Simulation summary

compound, symmetry, case, functional, result
MnP-type NiSi, -, strained +2.25% in shear between [100] and [010], DFT (PBE), mean distance to the nearest neighbour 2.287 Å; shortest distance from Si to its first shell of neighbours 2.287 Å; longest distance from Si to its first shell of neighbours 2.696 Å
SrCaAl2O6, "P4/mmm, no. 123", "uniaxially strained by +1.5% along [001], zero transverse strain", DFT (PBE), mean distance to the nearest neighbour 2.061 Å; shortest distance from O to its first shell of neighbours 1.899 Å; longest distance from O to its first shell of neighbours 1.923 Å
TiNiCuAl, P4mm, "+2.4% biaxial strain in the (001) plane, other dimensions held", DFT (PBE), mean distance to the nearest neighbour 2.583 Å; shortest distance from Al to its first shell of neighbours 2.543 Å; longest distance from Al to its first shell of neighbours 2.610 Å
ordered CdS0.5Se0.5, -, ultrathin sheet, DFT (PBEsol), mean distance to the nearest neighbour 2.663 Å; height between the outermost atoms 3.128 Å; lattice constant a 3.790 Å; mean distance from the Cd site to its 5 nearest neighbours 2.711 Å
NbMo3Se8, "Pmm2, no. 25", "-2.25% (001) biaxial strain, out-of-plane dimension fixed", r2SCAN+D3(BJ), mean distance to the nearest neighbour 2.523 Å; shortest distance from Mo to its first shell of neighbours 2.517 Å; longest distance from Mo to its first shell of neighbours 2.533 Å
Pd, -, "-3% (001) biaxial strain, out-of-plane dimension fixed", DFT (r2SCAN), mean distance to the nearest neighbour 2.681 Å; shortest distance from Pd to its first shell of neighbours 2.681 Å; longest distance from Pd to its first shell of neighbours 2.723 Å
Y2PCl3, "P4/mmm, no. 123", "+1.5% (100) biaxial strain, out-of-plane dimension fixed", DFT (PBEsol), mean distance to the nearest neighbour 2.682 Å; shortest distance from Y to its first shell of neighbours 2.655 Å; longest distance from Y to its first shell of neighbours 2.777 Å
TbO2, "Fm-3m, no. 225", fixed PrO2 cell, DFT (PBE), mean distance to the nearest neighbour 2.477 Å; mean distance from the Tb site to its 8 nearest neighbours 2.477 Å